PBEsol predicts that MnFePt6 (I4/mmm) has a density of states within about 0.4 eV of the Fermi level of 0.920 states/eV per atom and a largest spin moment on one atom of 3.689 μB.
PET-OMat-S (machine-learned potential) gives NiK2F6 (Fm-3m) a volume of 16 Å³ per atom.
PBE gives zinc-blende GeC (F-43m) (+3.6% uniaxial strain along [111], other dimensions held) a lowest optical phonon at the zone centre (negative if imaginary) of 593.6 cm⁻¹, a mean electronic relative permittivity of 8.468, a long-wavelength refractive index (mean over directions) of 2.910 and a birefringence (extraordinary less ordinary index) of 0.121.
r2SCAN+D3(BJ) predicts that ordered GaTe0.25Se0.75 (P2/m) has a shortest distance from Te to its first shell of neighbours of 2.616 Å and a longest distance from Te to its first shell of neighbours of 2.633 Å.
Experiment gives SnS2 (hexagonal, P-3m1) a formation enthalpy of -153.6 kJ/mol (298.15 K). PBE+D3(BJ) gives SnS2 (Fd-3m) a formation energy of -0.5 eV per atom.
PBEsol predicts that MnP-type NiSi (Pnma) (ε_biax = -1% in the (010) plane) (remark: doubtful: the k-mesh, or the interpolation on it, may be too coarse) has a density of states within about 0.2 eV of the Fermi level of 0.246 states/eV per atom.
PET-OMat-S (machine-learned potential) predicts that Co12FeMn3 (P4/mmm) has a formation energy of 0.0 eV per atom.
SevenNet-0 (machine-learned potential) predicts that Ba2ZrRuO6 (P4/mmm) (remark: not the ground state) has a shear modulus (Hill average) of 72.98 GPa, a Young's modulus (Hill average) of 188.2 GPa, an elastic constant C11 of 255.0 GPa, an elastic constant C12 of 94.20 GPa, an elastic constant C13 of 96.83 GPa and an elastic constant C33 of 256.8 GPa.